Calculated properties

A C atom (in CF2; bonded to 2 F, and to Ta of the surface) of reacted CF4 (split into CF2 (on Ta) and 2 × F (on Ta)) on bare cubic TaN(100), distorted (coverage 0.65 per nm²) was studied in RPBE ΔSCF on r2SCAN+rVV10 geometries (remark: not checked against measurements; the thin slab distorts; the surface is metastable, as it has a lower form; the slab is probably too thin, so it may be 0.4 eV off; other products may be lower), where its C 1s chemical shift from carbon bonded to 4 F in the free CF$_{4}$ molecule, vacuum-referenced by adding the adsorbate-free surface's work function equals -12.02 eV.
Within PBEsol ΔSCF on r2SCAN+rVV10 geometries, a C atom (bonded to 2 H, C and Al; one of 3 alike) of intact adsorbed AlEt3 on OH-covered 4H-SiC (0001) face (one OH per topmost silicon atom) (adsorbate coverage of 1.02 per nm²) (remark: not checked against measurements; an idealized termination) is found to have a ΔBE(C 1s) vs. C bonded to 2 H, C and Al in AlEt3(g) of -1.76 eV.